{"compound": "La3Ni4O2P4", "space_group": "I4/mmm", "method": "DFT-r2SCAN", "absorption of a small sphere in water (400 to 700 nm) [μm²/μm³]": 23, "absorption of a small sphere in water (700 to 1350 nm) [μm²/μm³]": 9.9}